DFT results

| Formula | System | Method | Adiabatic ionization energy [eV] |
|---|---|---|---|
| gaseous 1-C4F8 | name: octafluoro-1-butene | r2SCAN-D4//ωB97X-D3(BJ) | 10.00 |